DFT results

With HSE06 hybrid DFT, we obtain for Ti4Si3O [Cmmm] a lowest Γ-point phonon frequency excluding acoustic modes (imaginary reported as negative) of -132.9 cm⁻¹. With DFT (PBEsol), we obtain for Al2W2O7 [C2/m] (on the lattice of Al2Hf2O7) a density of states within about 0.4 eV of the Fermi energy of 0.513 states/eV per atom. Calculations on ordered Ti2Sn0.5Si0.5C [P-6m2] (+0.5% uniaxial strain along [11-20]) with r2SCAN meta-GGA yield an average Poisson strain of -0.111 %. With EAM (force field), we obtain for CoPt2Ni9 [P-3m1] (-1% biaxial strain in the (0001) plane) a total energy per atom referenced to zero strain of 2.806 meV per atom and a mean in-plane stress σ∥ (positive = tensile) of -4.103 GPa. Calculations on Pt5NiGe3 [Amm2] (at 12 GPa) with r2SCAN meta-GGA yield a unit-cell edge length a of 3.486 Å, a b of 11.34 Å, a unit-cell edge length c of 6.441 Å, a theoretical density of 16.33 g/cm3, a mean nearest-neighbour distance of 2.424 Å and a minimum distance from Ge to its nearest neighbors of 2.347 Å. Calculations on C17H10N5O8Se4 [P-1] (on the lattice of C17H10N5O8S4) with PBEsol+D3(BJ) yield a conduction-band effective mass of 5.93 m₀. Calculations on BaIn4Sb2 [C2/m] (+0.75% shear strain between [001] and [010]) with DFT (PBEsol) yield a density of states within about 0.2 eV of the Fermi energy of 0.307 states/eV per atom, a total energy per atom referenced to zero strain of 0.111 meV per atom and a σ_shear of 0.164 GPa. Calculations on Mn3Fe3Co2Pd2 [P4mm] with DFT (PBEsol) yield a total magnetic moment per atom of 1.9 μB per atom. With r2SCAN meta-GGA, we obtain for BaPt3Cu2 [P6/mmm] (+2.4% uniaxial strain along [0001]) a unit-cell edge length a of 5.481 Å, a unit-cell edge length c of 4.203 Å, a theoretical density of 12.90 g/cm3, a mean nearest-neighbour distance of 2.719 Å, a minimum distance from Ba to its nearest neighbors of 3.164 Å and a distance from Ba to its farthest first-shell neighbor of 3.453 Å. Calculations on W4Ni [I4/m] with DFT (PBEsol) yield a mean atomic volume of 15 Å³/atom. Calculations on CoPt3 [I4/mmm] with PET-OMat-S (machine-learned potential) yield a modulus of rigidity (Hill average) of 74.02 GPa, a polycrystalline Young's modulus (Hill) of 199.0 GPa, an elastic constant C11 of 277.0 GPa, an elastic constant C12 of 184.6 GPa, an elastic constant C13 of 177.1 GPa and an elastic constant C33 of 284.0 GPa. With SCAN, we obtain for Bi2PS [R-3m] an avg. Fermi velocity vF of 8.852 10⁵ m/s.